Computed values

1. 4H-SiC, point defect Sn_Si, 4H, hexagonal silicon site, neutral charge state: r²SCAN distance from Sn to C (the 4 nearest C) 2.09 Å, stretching force constant between Sn and C (the 4 nearest C) 12.5 eV/Å²
2. HfO2 in the antipolar Pbca structure with a cation-site Ti doping level of 6.25%, Hf30Ti2O64 SQS supercell, one configuration, matched to the polar phase's (111) plane at -3% biaxial strain, own lowest-energy orientation: r2SCAN+rVV10 (remark: not checked against measurements) calculated band gap (counting any defect levels) 3.56 eV
3. InGaZnO4 in a low-density amorphous state at 4.75 g/cm³, O atom (neighbours Zn at 1.94 Å (which has 4 O), Ga at 1.95 Å (4 O), In at 2.13 Å (5 O), In at 2.44 Å (5 O); 2.93 Å from the defect) at an O vacancy (charge +1; the missing O was bonded to 1 In and 3 Zn; nearest metals In at 2.1 Å, Zn at 2.1 Å, Zn at 2.4 Å, Zn at 3.0 Å and Zn at 3.1 Å): HSE06 on r2SCAN geometries (remark: a learned potential made the glass; it may ionize in a larger cell; this form is never the stable one in HSE06) net s spin on the atom (in its PAW sphere) 0.009 electrons, net p spin on the atom (in its PAW sphere) 0.027 electrons
4. the gas-phase dissociative electron attachment e⁻ + SnMe3(NEt2) → SnMe2(NEt2)⁻ + CH3: PBE0-D3(BJ)//ωB97X-D3(BJ) (remark: not checked against measurements) thermochemical threshold energy at 0 K 1.14 eV
5. decomposition of surface-bound NCCN to surface-bound CCN and nitrogen adatom on Ru(10-15): rev-vdW-DF2 (remark: not checked against measurements) reaction energy (each species adsorbed separately) -1.14 eV
6. adsorbed HCOOH on a fluorinated α-Al2O3 (0001) surface carrying 15.3 bridging F atoms per nm², molecular adsorption, coverage 0.73 nm⁻²: ωB97M-V//r2SCAN+rVV10 (remark: not checked against measurements) adsorption energy (negative if bound) -0.27 eV
7. adsorbed CH3N on Ni/Si-terminated NiSi(111): rev-vdW-DF2 net Bader charge on the adsorbate -1.45 e, work function change on adsorption (one adsorbate per 1.16 nm²) -0.27 eV, highest harmonic wavenumber of the adsorbate 3000 cm-1
8. gas-phase ion-pair formation e⁻ + Si(allyl)(OMe)3 → Si(allyl)(OMe)2⁺ (rearranged) + OCH3⁻ + e⁻: r2SCAN-D4//ωB97X-D3(BJ) (remark: not checked against measurements) thermochemical threshold energy at 0 K 9.51 eV
9. gas-phase reaction NbCl3 → NbCl2 + Cl: a collision-limit estimate on r2SCAN-D4//PBE0-D3(BJ) (remark: not checked against measurements) log10 of an upper bound on the high-pressure rate constant in s⁻¹ (200 °C) -31.0, log10 of an upper bound on the high-pressure rate constant in s⁻¹ (300 °C) -22.8, log10 of an upper bound on the high-pressure rate constant in s⁻¹ (400 °C) -17.0
10. reaction Ir(cyclo[CCH2CH2CHCHCH2CH2CH])(MeCp)* → Ir(MeCp)* + cyclo[CCH2CH2CHCHCH2CH2CH]* on Ir(111) precovered with 5.0 O per nm², periodic surface cell of 1.61 square nanometres: harmonic transition-state theory on RPBE//rev-vdW-DF2 (remark: only an estimate, as no saddle converged) log10 of the forward rate constant in s⁻¹ (200 °C) -8.5, log10 of the forward rate constant in s⁻¹ (300 °C) -4.7, log10 of the forward rate constant in s⁻¹ (400 °C) -2.0, log10 of the backward rate constant in s⁻¹ (300 °C, per site at unit coverages) -14.0
11. sinoite (Si2N2O), point defect Al_Si, charge +1, spin 1, about C1 symmetry, nucleus: Si with 1 O at 1.60 Å and 3 N at 1.70 to 1.77 Å, 1.77 Å from the atom with the most spin, mean of 2 alike: DD-PBE0 on HSE06 geometries (remark: the isotropic part lacks core polarization) isotropic ²⁹Si hyperfine coupling a 12.8 MHz, axial ²⁹Si hyperfine coupling b (A∥ = a + 2b) -0.15 MHz
12. Cu(111) (clean surface), reaction PhCOOH → C7H5O2* + H* (by O-H scission; PhCOOH = benzoic acid), 0.88 nm² periodic slab model: RPBE//r2SCAN+rVV10 (remark: not checked against measurements) reaction energy (from the separated reactants to the adsorbed products, with the surface annealed) 0.11 eV
13. the aqueous cleavage of the B-O bond of B(OH)F-OSi(OH)3 (a cluster model of borosilicate glass) by HF, 3 further explicit waters, etchant at 1 mol/L, associative path: r2SCAN-D4/SMD//B3LYP-D4 (remark: this method missed its lab check) Gibbs energy barrier at 25 °C (largest rise from the reactants or any minimum reached first, even off the path) 46.7 kJ/mol, log10 of the Eyring rate per bond in s⁻¹ (25 °C, 1 mol/L of etchant) 4.6
14. a free-standing (0001) film of 7 cation layers cut from wurtzite (P63mc) GaN, bare: r2SCAN+rVV10 (remark: not checked against measurements) effective coordination number in cation layer 1 (counted from the polarization's positive face) 3.0, effective coordination number in cation layer 2 (counted from the polarization's positive face) 4.0, effective coordination number in cation layer 3 (counted from the polarization's positive face) 4.0, effective coordination number in cation layer 4 (counted from the polarization's positive face) 4.0, effective coordination number in cation layer 5 (counted from the polarization's positive face) 4.0, effective coordination number in cation layer 6 (counted from the polarization's positive face) 4.0
15. AlN(0001), with NH2 on three in four of the top Al atoms and NH3 on the rest, carrying the product of Ru(tmm)(CO)3 → Ru(tmm)(CO)2* + CO, reaction Ru(tmm)(CO)2* + H2 → Ru(tmm)(CO)(H2)* + CO, at a gas pressure of 10 Pa, in a 1.00 nm² simulation cell: transition-state theory on optB88-vdW//r2SCAN+rVV10 (remark: not checked against measurements; the adsorbed and transition states count from slightly different forms of the surface; the polar slab has an unscreened field; the precursor's own reaction is doubtful; the reference surface relaxed to a lower form; with estimated vibrations) log10 of the rate constant of the reaction from the adsorbed state in s⁻¹ (250 °C) -9.1
16. tetragonal As1 Nb1 (I41md, tetragonal), freestanding 1.18-nm-thick (001)-oriented thin film, asymmetric slab of 8 atomic layers, ordered Cl adlayer (8.3 atoms/nm²) on the Nb-terminated top surface: RPBE on rescaled r2SCAN geometries (remark: not checked against measurements) adsorption energy per Cl atom (against ½ Cl2, negative if bound, without zero-point energy) -2.84 eV
17. substitutional As at the Mo site 2.4 Å below the Si-terminated (10-11) surface of hexagonal MoSi2: rev-vdW-DF2 (remark: metastable, as a structure with a displaced host atom lies over 1 eV lower) height of As above the clean surface's top atoms -1.85 Å, displacement of As from the lattice site 0.73 Å, distance from As to the nearest Si 2.40 Å, distance from As to the nearest Mo 2.74 Å, Bader charge of As -0.52 e, largest displacement of a host atom 0.50 Å
18. gaseous Si(OMe)4, name: tetramethoxysilane: ωB97M-V without VV10//ωB97X-D3(BJ) dipole moment 0.01 D
19. the (111)[1-10] symmetric tilt grain boundary in rutile TiO2: HSE (remark: not checked against measurements; may depend on the cell's size) grain boundary energy 0.715 J/m²
20. Hf(CH3)Cp adsorbed on Hf/N-terminated HfN(100): RPBE//rev-vdW-DF2 (remark: the same calculation in rev-vdW-DF2 missed its lab check; the program warned about an electronic state) formation energy (against Hf(s), CH4(g) and H2(g)) 6.30 eV
21. phosphosilicate glass with one P to eight Si (modelled as Si32P4O74), reaction P-O + HF → P-F + H-O of one molecule with one P-O bond, at one 1.55 Å bond picked as typical, with the attacked P bonded to 4 O, and the leaving O to 1 P and 1 Si at an angle of 147° to the bond, at the transition state: r2SCAN+rVV10 (remark: the glass is a bond-switching model; other bonds change too; the highest of 3 saddles; the H passes by way of another atom; a higher saddle may lie on the way) Bader charge of the attacked P 3.77 e, Bader charge of the leaving O -1.49 e, Bader charge of the molecule's F -0.82 e, Bader charge of the transferred H 0.66 e
22. the gas-phase dissociation SiFClBr2 → SiFBr2 + Cl: B2GP-PLYP-D3(BJ)//ωB97X-D3(BJ) (remark: not checked against measurements) bond dissociation energy at 0 K 4.60 eV
23. gas-phase dissociation AlMe2(SiMe3) → AlMe2 + SiMe3: B2GP-PLYP-D3(BJ)//ωB97X-D3(BJ) (remark: not checked against measurements) bond dissociation energy at 0 K 2.91 eV
24. amorphous oxide of In and Zn in the atomic ratio 1:3, Zn atom (bonded to 4 O; 1.68 Å from the defect) at an O vacancy (charge +2; the missing O was bonded to 3 In and 1 Zn; nearest metals Zn at 1.7 Å, In at 2.6 Å, In at 2.7 Å, In at 2.8 Å and Zn at 3.2 Å): LAK on r2SCAN geometries (remark: such values missed their lab check; a learned potential made the glass; includes a lasting rearrangement of the glass) quadrupole coupling C_Q of ⁶⁷Zn 26.4 MHz